{"formula": "orthorhombic Fe₄NiPtB₆", "sg": "Amm2", "case": "1 + 1 superlattice", "xc": "DFT-r2SCAN", "remark": "doubtful: it includes the strain energy of another functional's geometry", "formation energy per atom [eV/atom]": -0.13}
{"formula": "tetragonal HfCoNi", "sg": "P4̄m2", "case": "2 + 2 superlattice", "xc": "DFT-PBEsol", "D(E) averaged from about 0.4 eV below to about 0.4 eV above E_F [states/eV per atom]": 1.067, "near-E_F spin polarization [%]": -18.33, "maximum atom-resolved spin moment [μB]": 0.453}
{"formula": "HfZnCd", "sg": "Imma", "case": "1 + 1 superlattice", "xc": "DFT-PBEsol", "formation energy per atom [eV/atom]": -0.03}
{"formula": "Bi₂Te₂Se", "case": "two-dimensional structure", "xc": "PBE+D3(BJ)", "VBM depth below vacuum [eV]": 5.34}
{"formula": "cubic Ba₂ZnMoO₆", "sg": "Fm3̄m", "xc": "HSE06@PBE", "computed E_g [eV]": 4.11}
{"formula": "trigonal ZrSnS₄", "sg": "P3m1", "xc": "RPBE", "hole eff. mass (directional harmonic avg.) [m0]": 0.827}
{"formula": "AlGaP2", "sg": "P3m1", "case": "2 + 2 superlattice", "xc": "PET-OMat-S (machine-learned potential)", "V/N [Å3/atom]": 20.9}
{"formula": "NbW", "sg": "P4/nmm", "case": "4 + 4 superlattice", "xc": "PBE+SOC", "V/N [Å3/atom]": 17.0}